{"formula": "orthorhombic La2Ni2Au", "sg": "Cmmm, orthorhombic", "case": "(110) slab, film 11.3 angstroms in thickness", "xc": "r2SCAN+rVV10", "surface energy [J/m2]": 1.40}
{"formula": "tetragonal Ag4Cu", "sg": "I4/m, tetragonal", "case": "(100) slab, film 9.5 angstroms in thickness", "xc": "PBEsol", "remark": "doubtful", "density of states within about 0.2 eV of the Fermi level [states/eV per atom]": 0.260}
{"formula": "tetragonal AuZn2Ga", "sg": "P4/mmm, tetragonal", "xc": "r2SCAN", "density of states within about 0.2 eV of the Fermi level [states/eV per atom]": 0.248, "mean Fermi velocity [10⁵ m/s]": 10.58}
{"formula": "triclinic Sn3Ge3Se5Te", "sg": "P1, triclinic", "case": "neutral tin vacancy (VSn) (next to 5 Se and 1 Te), 36-atom simulation cell, with respect to the elemental phases", "xc": "PET-OMat-S (machine-learned potential)", "formation energy [eV]": 0.61}
{"formula": "Hf2SeSTe2", "sg": "C2/m", "xc": "PET-MAD-S 1.6 (machine-learned potential)", "remark": "doubtful: it includes the strain energy of another functional's geometry", "energy of mixing from HfSTe and HfSeTe in the P2/m structure [meV/atom]": 2.392}
{"formula": "HfZr9Ga6O2", "sg": "C2/m", "case": "middle pair", "xc": "PBEsol", "density of states within about 0.4 eV of the Fermi level [states/eV per atom]": 0.611, "interaction energy of the pair (negative for attraction) [eV]": 0.005}
{"formula": "monoclinic Ge4Bi3InTe10", "sg": "Pm, monoclinic", "case": "neutral antisite germanium on the tellurium sublattice (GeTe) (site 10 of 10), periodic cell with 36 atoms", "xc": "HSE06", "remark": "doubtful: the average over energy may be far from the value at the Fermi level itself, and can even change the other way", "density of states within about 0.4 eV of the Fermi level [states/eV per atom]": 0.217}
{"formula": "orthorhombic Pt3Ge2", "sg": "Cmcm, orthorhombic", "case": "scandium-for-germanium substitution (ScGe) (7-fold site), 1 of 12 replaced", "xc": "optPBE-vdW", "density of states within about 0.4 eV of the Fermi level [states/eV per atom]": 0.396}
{"formula": "hexagonal potassium fluorohafnate", "sg": "P-62m, hexagonal", "xc": "SevenNet-l3i5 (machine-learned potential)", "shear modulus (Hill average) [GPa]": 23.04, "Young's modulus (Hill average) [GPa]": 59.85, "elastic constant C11 [GPa]": 87.00, "elastic constant C12 [GPa]": 40.83, "elastic constant C13 [GPa]": 17.62, "elastic constant C33 [GPa]": 119.9}
{"formula": "Ti5Ru4Al", "sg": "P4/mmm", "case": "(110) surface, 4.3 Å film", "xc": "PBEsol+DMFT", "theoretical band gap [eV]": 0.00}
{"formula": "tetragonal titanium(IV) sulfide", "sg": "I41/amd, tetragonal", "case": "iron-for-titanium substitution (FeTi), 1 of 8 replaced", "xc": "HSE06", "remark": "doubtful: the moment doesn't fit the electron count, so bands are partly filled on this k-mesh", "theoretical gap between filled and empty levels [eV]": 0.000, "net spin moment of the cell [μB]": 1.5, "largest spin moment on one atom [μB]": 1.930}
{"formula": "orthorhombic MgSn2O3", "sg": "Pmmn, orthorhombic", "case": "2D slab, 2-layer", "xc": "PBEsol+D3(BJ)", "electron affinity [eV]": 2.77}